Computed values

Within PBEsol+DMFT, Mn3AsCl2Br in Pm, no. 6 is found to have a theoretical bandgap energy of 1.33 eV.
ordered Mg0.75Hg0.25Te0.25Se0.75 in Ima2, no. 46 was studied in mBEEF, where its volume equals 28.6 Å³ per atom.
Co3Ni2Cu2 in R3m, no. 160 was studied in PET-OMat-S (machine-learned potential), where its volume equals 11.1 Å³ per atom.
Within AM05, Ti2Mn3Au in P63/mmc, no. 194 is found to have an average DOS within approximately ±0.4 eV of the Fermi level of 1.024 states/eV per atom.
Within r2SCAN+rVV10, WNb3S7Te in Pm (at 4.5 GPa) is found to have a volume of 18.8 Å³ per atom.
fergusonite YNbO4 in C2/c, no. 15 was studied in HISS, where its electron effective mass m* equals 1.27 m_0.
LuSb2O4Cl in P4/mmm, no. 123 was studied in SevenNet-l3i5 (machine-learned potential) (remark: without LO-TO splitting), where its highest optical phonon frequency at Γ equals 535 cm-1.
MnPt9Au2 in P4/mmm, no. 123 (biaxial ε∥ = +0.75%, (100) plane) was studied in r2SCAN+SOC, where its average DOS within approximately ±0.4 eV of the Fermi level equals 0.834 states/eV per atom, its highest spin moment of any atom equals 4.000 μB and its largest absolute orbital contribution to an atom's magnetic moment equals 0.018 μB.
Within TPSS, FeAu3F7 in Cmmm is found to have an average DOS within approximately ±0.4 eV of the Fermi level of 0.402 states/eV per atom, a spin polarisation of the electronic states near the Fermi level of -23.13 % and a highest spin moment of any atom of 4.142 μB.
Within rev-vdW-DF2, ordered Sn0.5Si0.5C in Pmm2, no. 25 is found to have a volume of 15.4 Å³ per atom.
InGaWO6 in P-31c, no. 163 (uniaxial strain ε = -1.5% along [0001]) was studied in SCAN, where its theoretical bandgap energy equals 3.00 eV.
Fe2Co7Pt3 in Cm (on the lattice of Fe2Co7Ni3) was studied in BEEF-vdW, where its theoretical bandgap energy equals 0.00 eV.
Within HISS, VNi2Al in P4/mmm, no. 123 (+2% biaxial strain in (001), no Poisson relaxation) is found to have a theoretical bandgap energy of 0.00 eV. As measured, unstrained VNi2Al (Heusler, Fm-3m) has a band gap of 0 eV (a metal, no gap).
Within DFT (PBEsol), TaNb4CrC3 in Cm, no. 8 is found to have a volume of 13.1 Å³ per atom.
Within r2SCAN+rVV10, GeIn4STe6 in P-3m1 is found to have a mass per unit volume of 6.242 g/cm3, a mean nearest-neighbour (NN) spacing of 2.883 Å, a length of lattice vector a of 4.190 Å, a c-axis lattice parameter of 23.26 Å and an average of the 6 shortest interatomic distances from the In site of 2.953 Å.
C4O2Se4 in P21/c, no. 14 (biaxial ε∥ = +1.5%, (010) plane) was studied in r2SCAN+D3(BJ), where its theoretical bandgap energy equals 2.66 eV.